DFT results

Task: estimate the PBEsol+D3 result for rhombohedral Cl3 Si1 (space group R-3).
Answer: mh* (harmonic average over directions) 2.260 m_e

Q: What does r²SCAN give for rhombohedral Hg2 Pb3 Se5 (space group R-3m)?
A: The mean atomic volume is 27 Å^3/atom.

Task: estimate the GGA-PBEsol result for Ga3BP4 (space group I-42m) (at 6 GPa).
Answer: effective mass of electrons 0.31 m_e

Task: estimate the GGA-PBEsol result for orthorhombic Be3 Cd1 S3 Se1 (space group Pmm2).
Answer: K0 82 GPa

Q: What does GGA-PBEsol give for trigonal O6 Sr1 Ta2 (space group P-31m) (biaxially strained by +2.4% in the (10-10) plane, cell otherwise fixed)?
A: The elastic strain energy is 10.09 meV per atom and the mean biaxial stress (tension positive) is 4.822 GPa.

Q: What does HSE give for orthorhombic Al2 As1 P1 (space group Pmn21) (under uniaxial strain of +2.4% in the [010] direction, other dimensions fixed)?
A: The theoretical smallest valence-to-conduction band gap at the same k-point is 2.391 eV and the mh* (harmonic average over directions) is 0.377 m_e.

Q: What does PBEsol+DMFT give for tetragonal Co7 Ir1 (space group I4/mmm)?
A: The max. long-lived d moment (PM state) is 1.368 Bohr magnetons, the largest instantaneous d-shell moment m_inst is 1.795 Bohr magnetons and the mass enhancement factor is 3.970.

Task: estimate the r2SCAN+SOC result for cubic Al1 Fe1 (space group Pm-3m) (biaxially strained by +1.6% in the (111) plane, cell otherwise fixed) (remark: doubtful: the run may have ended in a false, metastable or unconverged electronic or spin state).
Answer: net magnetization 0.9 μB/atom

Task: estimate the GGA-PBEsol result for orthorhombic Ge6 V1 Zr2 (space group C222).
Answer: DOS within ~0.2 eV of EF 0.373 states/eV per atom, shear modulus (VRH average) 94.76 GPa, Young's modulus (Voigt–Reuss–Hill average) 228.7 GPa, Poisson's ratio (Voigt–Reuss–Hill average) 0.207, speed of sound (longitudinal, polycrystalline) 5.859 km s⁻¹ and transverse wave speed cT in a polycrystalline solid 3.562 km s⁻¹

Task: estimate the PET-OMat-S (machine-learned potential) result for tetragonal Ge2 La1 Ni1 Ru1 (space group P4/nmm) (remark: without LO-TO splitting).
Answer: highest optical phonon frequency at Γ 259 1/cm

Task: estimate the AM05 result for orthorhombic I4 Rb1 Tl3 (space group Cmmm).
Answer: mean atomic volume 45 Å^3/atom

Task: estimate the HSE result for orthorhombic Ni1 Pt2 Si3 Ti3 (space group Imm2).
Answer: a-axis length 4.056 Å, b lattice parameter 12.16 Å, cell length c 5.765 Å, ρ_calc 7.903 g/cc and mean nearest-neighbour distance 2.440 Å